{"formula": "AuCdSn2", "sg": "P-6m2", "xc": "DFT (PBE)", "density of states N(E) averaged over approximately EF ± 0.2 eV [states/eV per atom]": 0.475}
{"formula": "RuRhGa2", "sg": "Fm-3m", "case": "on the lattice of RuCoGa2", "xc": "DFT (PBEsol)", "density of states N(E) averaged over approximately EF ± 0.2 eV [states/eV per atom]": 0.249, "mean carrier speed at the Fermi energy [10⁵ m/s]": 8.621, "G_VRH [GPa]": 136.6, "Young's modulus (Voigt–Reuss–Hill average) [GPa]": 356.3, "c11 [GPa]": 470.7, "c12 [GPa]": 219.6}
{"formula": "SnSi3CGe3", "sg": "Cm", "xc": "DFT-LDA", "density of states N(E) averaged over approximately EF ± 0.2 eV [states/eV per atom]": 0.183}
{"formula": "orthorhombic Cu6TaTi", "sg": "Pmm2", "case": "+3.6% shear strain between [100] and [001]", "xc": "DFT-LDA", "density of states N(E) averaged over approximately EF ± 0.2 eV [states/eV per atom]": 0.496}
{"formula": "monoclinic MoRuSe2Te2", "sg": "P2/m", "xc": "DFT-LDA", "density of states N(E) averaged over approximately EF ± 0.2 eV [states/eV per atom]": 0.465}
{"formula": "ZrN", "sg": "P63/mmc", "case": "+0.5% uniaxial strain along [0001]", "xc": "LDA+SOC", "density of states N(E) averaged over approximately EF ± 0.2 eV [states/eV per atom]": 0.390, "mean carrier speed at the Fermi energy [10⁵ m/s]": 4.548}
{"formula": "orthorhombic Mo2Si4WZr", "sg": "Pmm2", "xc": "r2SCAN meta-GGA", "density of states N(E) averaged over approximately EF ± 0.2 eV [states/eV per atom]": 0.455}
{"formula": "hexagonal BiNbSe4", "sg": "P-6m2", "case": "-1.2% biaxial strain in the (0001) plane", "xc": "DFT-LDA", "density of states N(E) averaged over approximately EF ± 0.2 eV [states/eV per atom]": 0.840}
{"formula": "trigonal Al2CuGeS5", "sg": "P3m1", "xc": "LAK", "density of states N(E) averaged over approximately EF ± 0.2 eV [states/eV per atom]": 0.340}
{"formula": "hexagonal CoSe", "sg": "P63/mmc", "xc": "DFT (PBE)", "density of states N(E) averaged over approximately EF ± 0.2 eV [states/eV per atom]": 0.903, "mean carrier speed at the Fermi energy [10⁵ m/s]": 3.164}
{"formula": "rock-salt AsY", "xc": "DFT (PBEsol)", "density of states N(E) averaged over approximately EF ± 0.2 eV [states/eV per atom]": 0.115}
{"formula": "tetragonal Ge2PbSi", "sg": "P-4m2", "case": "+0.5% uniaxial strain along [110]", "xc": "PW91", "remark": "doubtful", "density of states N(E) averaged over approximately EF ± 0.2 eV [states/eV per atom]": 0.080}
{"formula": "CuPt-ordered In2AsSb", "sg": "R3m", "case": "+1.6% biaxial strain in the (11-20) plane, other dimensions held", "xc": "DFT (PBEsol)", "remark": "doubtful", "density of states N(E) averaged over approximately EF ± 0.2 eV [states/eV per atom]": 0.040}
{"formula": "bcc K", "measured": "shear modulus = 1.3 GPa (bcc), Young's modulus = 3.6 GPa (bcc), C11 = 3.7 GPa (300 K), C12 = 3.14 GPa (A2, single crystal, 298 K, adiabatic)", "xc": "DFT-LDA", "density of states N(E) averaged over approximately EF ± 0.2 eV [states/eV per atom]": 0.728, "mean carrier speed at the Fermi energy [10⁵ m/s]": 8.272, "G_VRH [GPa]": 1.39, "Young's modulus (Voigt–Reuss–Hill average) [GPa]": 3.75, "c11 [GPa]": 4.72, "c12 [GPa]": 3.98}
{"formula": "cubic FeIrMn2", "sg": "Fm-3m", "case": "+0.5% uniaxial strain along [001]", "xc": "MS2", "density of states N(E) averaged over approximately EF ± 0.2 eV [states/eV per atom]": 0.597, "mean carrier speed at the Fermi energy [10⁵ m/s]": 3.872, "near-EF spin polarization [%]": 83.77, "highest spin magnetic moment among all atomic sites [μB]": 3.245}
{"formula": "orthorhombic Ag3Ge2Zn3", "sg": "Pmm2", "case": "+1.6% biaxial strain in the (001) plane", "xc": "r2SCAN meta-GGA", "density of states N(E) averaged over approximately EF ± 0.2 eV [states/eV per atom]": 0.324, "average in-plane normal stress (+ tensile, − compressive) [GPa]": 0.966}